DFT results

Q: What does TPSS give for TiAlRu2 in P4/mmm, tetragonal (remark: doubtful: it includes the strain energy of another functional's geometry)?
A: The ΔH_f is -0.76 eV/atom.

Task: estimate the SevenNet-0 (machine-learned potential) result for ZrTi2C3 in P-3m1, trigonal.
Answer: ΔH_f -0.84 eV/atom

Q: What does PBE+D3(BJ) give for MgGeO3 in R-3c, rhombohedral (remark: doubtful: it includes the strain energy of another functional's geometry)?
A: The ΔH_f is -1.99 eV/atom.
As measured, MgGeO3 (phase not stated) has a formation enthalpy of -1208.3 kJ/mol (298 K).

Q: What does MACE-MPA-0 (machine-learned potential) give for BaSn5 in P6/mmm, hexagonal?
A: The ΔH_f is -0.22 eV/atom.